Formula	Space group	System	Functional	Remark	Result	experiment
FeCuAl	P4/nmm	-	optB88-vdW	doubtful: it includes the strain energy of another functional's geometry	heat of formation -0.2 eV atom⁻¹	-
Hf3SnO8	P-43m	-	DFT-HSE06	-	theoretical minimum direct band gap 5.873 eV	-
BaMgAsH	P4/nmm	-	PET-MAD-S 1.6 (machine-learned potential)	-	B0 38 GPa	-
NbMoSSe3	P3m1	-	r2SCAN+D3(BJ)	-	atomic volume 21 Å³ per atom	-
AlB2N3	P-4m2	+1.5% biaxial strain in the (001) plane, other dimensions held	DFT-PBEsol	-	strain-induced change in total energy 6.871 meV/atom; half-trace of the in-plane stress tensor (compression negative) 10.20 GPa	-
ordered Ga0.8Al0.2N	I-4m2	-	DFT-PBEsol	-	heat of formation -0.8 eV atom⁻¹	-
CuNiZn2	P4/mmm	-	SOGGA	-	electronic density of states near the Fermi level (within about 0.2 eV) 0.430 states/eV per atom; avg. Fermi velocity vF 6.442 10⁵ m/s	-
Ga2AlPAs2	I-4m2	-	PET-MAD-S 1.6 (machine-learned potential)	-	arithmetic mean of the Voigt and Reuss shear moduli 42.57 GPa; Young's modulus E in the Hill approximation 106.0 GPa; C11 134.9 GPa; C12 23.02 GPa; C13 50.12 GPa; C33 108.9 GPa	-
CaPdGa2Sn	I4mm	-	DFT (LDA)	-	atomic volume 20 Å³ per atom	-
TaPd2	Immm	-0.75% biaxial strain in the (100) plane	SevenNet-l3i5 (machine-learned potential)	-	softest optical mode frequency at q = 0 (negative if unstable) 97.33 cm⁻¹	-
PdSn	Cmcm	-	DFT (LDA)	-	theoretical band-gap energy 0.0 eV	PdSn (B31, Pnma): band gap 0 eV (a metal, no gap)
Ba2GeSe4	Ama2	-	HISS	-	theoretical band-gap energy 3.1 eV	-
La3Au3SbAs2H3	R3	-	WC	-	theoretical band-gap energy 0.2 eV	-
Ca6Pd2SbAu3	Immm	-	DFT-r2SCAN	-	average distance from Sb to its 8 nearest neighbors 3.185 Å	-
Ag2InGaSeTe3	P1	-	DFT-HSE06	-	theoretical band-gap energy 1.1 eV	-
KGa2F7	Cmmm	-	HSE06+BSE	-	lowest direct exciton binding energy 1.171 eV; lowest optically allowed excitonic transition energy 5.378 eV; n at 589 nm including e–h interaction 1.567	-